Computed values

orthorhombic BeKAs (Pnma)
functional: DFT-r2SCAN
electron effective mass m*: 1.00 m_0